First-principles data

cadmium dibromide (CdBr$_{2}$), nanosheet, bilayer, 180° twist, Br above subsurface Br / HSEsol / EA 3.88 eV
EuIn2Si2 in P4mm / PET-OMat-S (machine-learned potential) / volume 29.2 Å3/atom
orthorhombic ordered Cd$_{0.5}$Hg$_{0.5}$S in Pmc2$_{1}$, orthorhombic, (1,1) superlattice / HSE06@PBE / theoretical energy band gap 1.23 eV
hexagonal ordered W$_{0.5}$Mo$_{0.5}$Se$_{2}$ in P-6m2, hexagonal / MACE-MPA-0+D3(BJ) (machine-learned potential) / formation energy per atom -0.65 eV atom⁻¹
tetragonal ScLuCsCAs in P4mm, tetragonal, (1,1) superlattice / PET-OMAD-S (machine-learned potential) / volume 29.9 Å3/atom
WSTe, nanosheet, 2L, θ = 180°, S-over-hollow registry / r2SCAN meta-GGA (remark: doubtful) / EA 3.08 eV
orthorhombic Au$_{3}$Pd$_{3}$Ir$_{4}$ in Pmmm, orthorhombic, (1,1) superlattice / DFT (PBEsol) / formation energy per atom 0.29 eV atom⁻¹
tetragonal AlCuCoV in P4mm, tetragonal / DFT (PBE) / volume 12.4 Å3/atom
trigonal Cu$_{3}$Pt$_{2}$Ir in P3m1, trigonal / DFT (PBE) / net spin moment 0.11 μB per atom
boron antimonide (BSb), nanosheet, bilayer, 0° twist, Sb atop Sb / DFT-LDA / bilayer binding energy 0.069 J/m2
Ga2NP in P3m1 / DFT (PBE) / formation energy per atom -0.18 eV atom⁻¹
GeSb$_{2}$Se$_{4}$, nanosheet / rev-vdW-DF2 (remark: doubtful) / valence band maximum below the vacuum level 5.06 eV